At the r2SCAN+rVV10 level, a nanosheet of ReSTe [R3m] (1L nanosheet) shows a near-Fermi-level density of states (DOS, window half-width ≈ 0.2 eV) of 0.864 states/eV per atom.